## reaction TaCp(CO)4* + H* → Ta(CO)4* + CpH* on Si-terminated TaSi2(10-12)
harmonic transition-state theory on RPBE//rev-vdW-DF2 results
remark: the surface itself rearranges; a lower path, on which other bonds change too, may exist; DFT didn't follow the whole path
log10 k_fwd (s⁻¹ per site, unit coverages) at 200 °C: -0.9
log10 k_fwd (s⁻¹ per site, unit coverages) at 300 °C: 1.6
log10 k_fwd (s⁻¹ per site, unit coverages) at 400 °C: 3.4
log10 of the reverse rate coefficient in s⁻¹ per surface site at 300 °C, for unit coverages of the reacting species: -6.4

## perovskite SrTiO3 with 1 La for Sr and 1 Al for Ti in 4 formula units, lowest arrangement found, (001) film at -1% biaxial strain, space group P2
LDA results
remark: not checked against measurements; for one orientation of the dopants
strain-induced energy change ΔE from the zero-stress state: 4.2 meV per formula unit
mean in-plane stress (positive for tension): -2.1 GPa

## SiCl2Br⁻ + Br dissociation channel of electron attachment to an isolated SiCl2Br2 molecule
CCSD(T)//ωB97X-D3(BJ) results
remark: not checked against measurements
thermochemical threshold E_th(0 K): 0.86 eV

## non-crystalline In–Ga–Zn oxide with [In]:[Ga]:[Zn] = 1:1:4, Ga atom (with a share of the trapped electrons; neighbours O at 1.98, 2.04, 2.06 and 2.09 Å; nearest metal Zn at 2.57 Å; 1.59 Å from the defect) at an O vacancy (charge 0; the missing O was bonded to 1 In, 1 Ga and 2 Zn; nearest metals Ga at 1.6 Å, Zn at 1.7 Å, In at 2.4 Å, Zn at 2.6 Å and Zn at 3.3 Å)
LAK on r²SCAN geometries results
remark: such values missed their lab check; a learned potential made the glass
⁷¹Ga QCC (C_Q): 23.7 MHz
EFG asymmetry parameter η: 0.42

## the reaction CH3C(CH3)OH* → CH3C(CH3)O* + H* on Rh(111)
harmonic transition-state theory on optB88-vdW//rev-vdW-DF2 results
remark: the same calculation in rev-vdW-DF2 missed its lab check on barriers
log10(k_f/s⁻¹) at 200 °C: 7.2
log10(k_f/s⁻¹) at 300 °C: 8.2
log10(k_f/s⁻¹) at 400 °C: 9.0
log10 of the reverse rate coefficient in s⁻¹ per surface site at 300 °C, for unit coverages of the reacting species: 5.0

## aqueous cleavage of the Si-N bond of SiH3-NHSiH3 (a cluster model of hydrogen-rich nitride or polysilazane) by F⁻, 3 extra explicit H2O, [etchant] = 1 M, associative pathway
ωB97M-V/SMD//B3LYP-D4 results
remark: this method missed its lab check; rough, as its top isn't a saddle; ωB97M-V's Si-N barriers are far below those from measured etch rates
ΔG‡ at 25 °C (maximum rise in G from the reactants or any prior minimum): 74.9 kJ mol⁻¹
log₁₀(k_TST/s⁻¹) per bond (25 °C, [etchant] = 1 M): -0.3
per-bond log_10(k_TST/L mol⁻¹ s⁻¹) at 25 °C in the dilute limit: -0.3

## bare Mo(110), reaction SiMe2(NMe2)2 → C6H17N2Si* + H* (by C-H scission; SiMe2(NMe2)2 = bis(dimethylamino)dimethylsilane), 1.12 nm² cell
optB88-vdW//r²SCAN+rVV10 results
remark: r2SCAN+rVV10 missed its lab check on barriers; crowded by its periodic images
activation energy from the adsorbed state: 0.23 eV

## bare Ru(0001) surface, full inhibitor layer of chlorotrimethylsilane (bound by SiMe3Cl → SiC3H8Cl* + ½ H2), 1.57 nm² slab cell, inhibitor loading 1.9 molecules/nm²
rev-vdW-DF2//r²SCAN+rVV10 results
remark: r2SCAN+rVV10 missed its lab check on layers' densities and losses; a denser layer of further products may form; a molecule has in effect broken; another form might fill its gaps; other bonds change too
reaction energy of re-inserting the least stable molecule into the layer: 0.66 eV

## amorphous HfO2 film on amorphous In3GaZn2O8, Ga atom (bonded to 4 O at 1.82 to 1.86 Å; 6.9 Å into the amorphous In3GaZn2O8 from the interface) in a stack
HSE06 ΔSCF results
remark: atoms' shifts narrowly missed their lab check; one small model of the interface
Ga 2p CLS vs. mean BE inside a-In3GaZn2O8: -0.16 eV

## amorphous-phase InGaZnO4, O atom (bonded to 4 Zn; 3.21 Å from the defect) at an O vacancy (charge +2; the missing O was bonded to 2 Ga and 1 Zn; nearest metals Ga at 1.6 Å, Zn at 1.9 Å, Zn at 2.5 Å, Ga at 2.8 Å and Zn at 3.1 Å)
HSE06 on r²SCAN geometries results
remark: such values missed their lab check; a learned potential made the glass; includes a lasting rearrangement of the glass
¹⁷O C_Q: -1.74 MHz

## an isolated pair of neutral Mg and Y atoms, lowest electronic state found, spin-unrestricted
scalar-relativistic MP2 results
remark: unlike r2SCAN's
number of spin-up minus spin-down electrons with the atoms 1.6 Å apart: 1
number of spin-up minus spin-down electrons with the atoms 2.8 Å apart: 1

## monoclinic HfO2 (P21/c), P on Hf's site, in its lowest form at each charge
r2SCAN results
remark: not checked against measurements
relaxation volume in charge state -1 with the Fermi level at the valence band maximum: 7.3 Å³
V_rel (q = -1, E_F = CBM): 6.5 Å³
biaxial strain coefficient of the formation energy ((001) plane, tensile strain positive) in charge state -1, Fermi energy at the valence-band maximum: -65 meV/%
slope of defect formation energy vs. tensile strain, uniaxial stress along [100], charge -1, Fermi level at the valence band edge: -116 meV/%

## clean TiN(100), MoCl5 adsorbed on a full inhibitor layer of 3-hexyne (bound by hexyne → C6H9* + ½ H2; 2.8 per nm²), simulation cell cross-section 1.78 nm²
optB88-vdW//r²SCAN+rVV10 results
remark: not checked against measurements
molecular E_ads, negative for exothermic adsorption: -2.30 eV

## interstitial H2O (molecular or as 2 OH) in a-In-Ga-Zn-O with In:Ga:Zn = 2:3:1, charge 0, as two hydroxyls, with O bonded to Ga at 1.85 Å, Ga at 2.09 Å, and O bonded to Ga at 1.91 Å, Zn at 2.09 Å
r2SCAN results
remark: a learned potential made the glass
wavenumber of the highest harmonic normal mode of the defect in a frozen host: 3696 1/cm
average Bader charge of those O atoms: -1.28 e

## amorphous Ga-Zn-O with Ga:Zn = 1:2, Zn atom (bonded to 4 O; 2.89 Å from the defect) at interstitial H (charge +1; as a hydroxyl; nearest metals Zn at 2.5 Å, Zn at 2.5 Å, Zn at 2.7 Å, Zn at 2.9 Å and Zn at 3.2 Å)
HSE06 on r²SCAN geometries results
remark: such values missed their lab check; a learned potential made the glass; includes a lasting rearrangement of the glass
zinc-67 quadrupolar coupling C_Q: 33.7 MHz

## α-cristobalite SiO2(101) with a single-silanol density of 4.9 nm⁻², band of the bend of OH bonded to Si (one mode per cell) at the reacting site after the step O-H* + GaMe3 → O-GaMe2* + CH4, supercell cross-section 1.6 nm²
r²SCAN+rVV10 results
remark: not checked against measurements; the product may have lower forms
surface-normal component of the infrared intensity per cell: 3.5 km/mol

## gaseous InMe2(CH2Ph), name: (benzyl)dimethylindium
binary-encounter-Bethe (BEB) theory on Hartree-Fock orbitals with an ωB97M-V threshold results
remark: not checked against measurements
total ionisation cross section σ_ion for 50 eV electrons: 24.0 Å²
total ionisation cross section σ_ion for 70 eV electrons: 25.3 Å²
total ionisation cross section σ_ion for 100 eV electrons: 24.6 Å²
total ionisation cross section σ_ion for 200 eV electrons: 19.6 Å²
total ionisation cross section σ_ion for 500 eV electrons: 11.6 Å²
total ionisation cross section σ_ion for 1000 eV electrons: 7.08 Å²

## silicon, nearest-neighbor H_i–O_i pair, charge 0, spin 1/2, about Cs symmetry, nucleus: Si with 4 Si at 2.34 to 2.36 Å, 5.67 Å from the atom with the most spin
HSE06 results
remark: this charge is never the stable one; probably depends on the cell's size; the isotropic part lacks core polarization
²⁹Si HFC A_xx (principal value of smallest magnitude): -22.9 MHz
middle principal silicon-29 HFC value by magnitude: -23.0 MHz
silicon-29 hyperfine interaction along the principal axis of strongest coupling: -24.3 MHz

## Si-terminated bare CoSi2(111) surface (outermost trilayer Si-Co-Si), C atom (in C2H5; bonded to 3 H and C) of reacted ZnEt2 (split into C2H5Zn (on Co and Si) and C2H5 (on Si)), θ = 0.91 nm⁻²
PBEsol ΔSCF on r²SCAN+rVV10 geometries results
remark: not checked against measurements; other products may be lower
C 1s CLS (reference: C bonded to 3 H and C in gas-phase Et2Zn, work function φ of the adsorbate-free surface added): -1.30 eV

## gaseous Si(OSiH3)3(OOSiCl2(CH2CH2CH3))
ωB97X-D3(BJ) results
dipole moment μ: 1.32 D

## N on O's site in amorphous In-Ga oxide (In:Ga = 1:2), at an O site originally bonded to Ga at 1.89 Å, Ga at 2.10 Å, In at 2.21 Å, In at 2.24 Å, Fermi level at the conduction band minimum, against ½N2 and ½O2
HSE06 results
remark: a learned potential made the glass; not checked against measurements, and a related check on crystals missed; a single hole may be bound too weakly; one site in one model
formation energy of the defect in the 0 charge state: 4.57 eV

## arsenic dangling bond with two Ga back-bond neighbors near the interface between Al2O3 and As-terminated GaAs(001), 0.7 Å into the GaAs from its upper (001) interface with Al2O3, arsenic-terminated (interface 1)
TASK results
remark: one site in one model; the same calculation in HSE06 failed its lab check on Si and SiC
E(+1/-1) − E_V, with E_V of GaAs: 0.65 eV

## gas-phase dissociation ZrCl3(SMe) → ZrCl2(SMe) + Cl
r²SCAN-D4//ωB97X-D3(BJ) results
remark: not checked against measurements
bond strength (BDE, 0 K): 5.04 eV

## gas-phase reaction NbBr5 + H2O → NbBr4(OH) + HBr
ωB97M-V//PBE0-D3(BJ) results
remark: not checked against measurements; the barrier from the reactants' complex may be much higher
one-step barrier height in enthalpy at 298 K with respect to the free reactants: 17.9 kJ mol⁻¹
single-step Gibbs energy of the transition state relative to separated reactants at 298 K and 1 bar: 61 kJ mol⁻¹
single-step Gibbs energy of the transition state relative to separated reactants at 500 K and 1 bar: 91 kJ mol⁻¹
single-step Gibbs energy of the transition state relative to separated reactants at 700 K and 1 bar: 120 kJ mol⁻¹

## polar orthorhombic HfO2 (space group 29) with cation-site Y at 6.25% and compensating O vacancies on 1.56% of the O sublattice, no applied stress, one SQS realization with cell contents Hf30Y2O63
r²SCAN+rVV10 results
orientationally averaged static dielectric constant, clamped cell: 21.0
static relative permittivity ε_r along the long axis a at constant strain: 18.6
ε_22^S (static): 22.3
static relative permittivity ε_r along the polar c-axis at constant strain: 22.1

## elementary step CH3CCH2* → CH3CCH* + H* at the Ni/Si-terminated (111) surface of NiSi
rev-vdW-DF2 results
TS C···H distance (bond cleavage): 2.00 angstrom
magnitude of the imaginary vibrational wavenumber at the saddle point, slab kept rigid: 445 1/cm
total net Bader charge of the adsorbed species in the TS geometry: -1.90 e
E_ZPE(TS) − E_ZPE(IS): -0.17 eV

## hydroxylated wurtzite ZnO(0001), with 5.6 bridging OH per nm², etch step *Zn + *OH + HBr(g) → *Zn-Br + H2O(g) (HBr turning OH into H2O), 1.08 nm² cell
r²SCAN+rVV10 results
remark: the polar slab has an unscreened field
vibrational zero-point energy of the separated products relative to that of the separated reactants: 0.09 eV

## S adatom on bcc W(100), one per surface cell, slab supercell with a 161 Å² surface area per side
LAK + Boltzmann transport results
remark: the same calculation in r2SCAN missed its lab check; the bare face reconstructs in this cell
diffuse scattering fraction 1 - p (0 for specular scattering): 0.555
resistivity size-effect coefficient per surface, Δρ × t, thick-film limit: 12.73 μΩ cm nm
diffuse scattering cross section per defect: 31.2 Å²
increase in ρt over the clean surface, normalized to 1 defect per nm²: 7.15 μΩ cm nm

## hexagonal molybdenum ditelluride, point defect B_Te, dopant-favourable growth limit, (Δμ_B, Δμ_Te) = (-0.3, -0.07) eV with respect to the elements
r²SCAN+rVV10 with HSE06 band edges results
remark: not checked against measurements
E_form at the VBM (q = 0): 2.87 eV
E_form at the VBM (q = -1): 3.31 eV
formation energy with the Fermi level at midgap: 2.71 eV

## gaseous Ni(CO)2(NCMe), name: (acetonitrile)dicarbonylnickel
ωB97M-V without VV10//ωB97X-D3(BJ) results
μ: 7.54 D

## Si3Ge (P-4m2) with In on 1.56% of the Ge sites (1.9×10²⁰ cm⁻³), ordered alloy, periodic array of neutral dopants, at the undoped r2SCAN lattice, no spin-orbit coupling
TASK on r²SCAN geometries results
remark: not checked against measurements
doping-induced shift of the lowest sublevel of the split valence band edge: -0.226 eV
spectral weight of the lowest sublevel of the split valence band edge: 15 %
valence band edge shift due to doping (second split component from the bottom): 0.080 eV
VBM spectral weight (second split component from the bottom): 84 %

## gas-phase ion-pair formation e⁻ + SH(OiPr) → S(OiPr)⁺ + H⁻ + e⁻
r²SCAN-D4//ωB97X-D3(BJ) results
remark: not checked against measurements
thermochemical threshold E_th(0 K): 10.67 eV